Simulation summary

According to r²SCAN+rVV10 and r²SCAN, CuYCaTe$_2$Se (Cmcm) has an average energy of the polar longitudinal-optic modes of 24 meV.
According to DFT-r2SCAN, CdBeSe2 (Pmc21) has an average energy of the polar longitudinal-optic modes of 34 meV.
According to r²SCAN+rVV10 and r²SCAN, Sr5Al2As6 (Pbam) has an average energy of the polar longitudinal-optic modes of 24 meV.
According to DFT-r2SCAN, SnCuTb$_3$S$_7$ (P6$_3$) has an average energy of the polar longitudinal-optic modes of 32 meV.
According to DFT-r2SCAN, GaPSeS$_3$ (P1) has an average energy of the polar longitudinal-optic modes of 35 meV.
At the DFT-r2SCAN level, ordered Ga$_{0.75}$Al$_{0.25}$N (P-43m) shows an average energy of the polar longitudinal-optic modes of 95 meV.
At the r²SCAN+rVV10 and r²SCAN level, ScPSe$_2$S$_2$ (P-1) shows an average energy of the polar longitudinal-optic modes of 36 meV.
At the r²SCAN+rVV10 and r²SCAN level, SnHfS$_3$ (Pnma) shows an average energy of the polar longitudinal-optic modes of 28 meV.
At the r²SCAN+rVV10 and r²SCAN level, magnesium selenide (MgSe) (R3m) shows an average energy of the polar longitudinal-optic modes of 43 meV.
At the r²SCAN+rVV10 and r²SCAN level, WMoS4 (P-3m1) shows an average energy of the polar longitudinal-optic modes of 48 meV.
According to r²SCAN+rVV10 and r²SCAN, Ga7AlSb8 (F-43m) has an average energy of the polar longitudinal-optic modes of 30 meV.
According to DFT-r2SCAN, Sr3Pd2O6 (C2/c) has an average energy of the polar longitudinal-optic modes of 46 meV.
At the r²SCAN+rVV10 and r²SCAN level, LaAgMgTe3 (P21/m) shows an average energy of the polar longitudinal-optic modes of 22 meV.
At the DFT-r2SCAN level, TaLi$_2$O$_3$ (C2/m) shows an average energy of the polar longitudinal-optic modes of 66 meV.
At the DFT-r2SCAN level, ScYLa$_2$S$_6$ (P2$_1$/c) shows an average energy of the polar longitudinal-optic modes of 37 meV.
According to DFT-r2SCAN, AgZn2BO4 (I-42m) has an average energy of the polar longitudinal-optic modes of 66 meV.
According to DFT-r2SCAN, AgAsTeO6 (P-31c) has an average energy of the polar longitudinal-optic modes of 52 meV.
According to r²SCAN+rVV10 and r²SCAN, Y$_2$BaTe$_4$ (Pnma) has an average energy of the polar longitudinal-optic modes of 21 meV.
According to r²SCAN+rVV10 and r²SCAN, BaCd2P2 (P-3m1) has an average energy of the polar longitudinal-optic modes of 33 meV.
At the DFT-r2SCAN level, ordered Mg$_{0.75}$Zn$_{0.25}$O (Cm) shows an average energy of the polar longitudinal-optic modes of 82 meV.
According to DFT-r2SCAN, TaSbO5 (C2/c) has an average energy of the polar longitudinal-optic modes of 71 meV.
According to DFT-r2SCAN, GaSrSbO (P6$_3$mc) has an average energy of the polar longitudinal-optic modes of 33 meV.
At the r²SCAN+rVV10 and r²SCAN level, In$_3$AsP$_2$ (Cc) shows an average energy of the polar longitudinal-optic modes of 38 meV.
According to r²SCAN+rVV10 and r²SCAN, barium monoselenide (BaSe) (Pm-3m) has an average energy of the polar longitudinal-optic modes of 21 meV.
At the DFT-r2SCAN level, Ga$_2$YLaO$_6$ (Pmc2$_1$) shows an average energy of the polar longitudinal-optic modes of 70 meV.
According to DFT-r2SCAN, Ba$_3$O$_2$S (P-3m1) has an average energy of the polar longitudinal-optic modes of 41 meV.
At the DFT-r2SCAN level, RhSi3P2 (P1) shows an average energy of the polar longitudinal-optic modes of 40 meV.
At the r²SCAN+rVV10 and r²SCAN level, orthorhombic silicon(IV) selenide shows an average energy of the polar longitudinal-optic modes of 53 meV.
According to r²SCAN+rVV10 and r²SCAN, BaSeS$_2$ (P-42$_1$m) has an average energy of the polar longitudinal-optic modes of 22 meV.
According to DFT-r2SCAN, Cu$_2$CaO$_4$ (I4$_1$/a) has an average energy of the polar longitudinal-optic modes of 49 meV.
At the DFT-r2SCAN level, ScGeSbO$_6$ (P4$_2$nm) shows an average energy of the polar longitudinal-optic modes of 82 meV.
According to DFT-r2SCAN, delafossite-type NbCuN$_2$ has an average energy of the polar longitudinal-optic modes of 48 meV.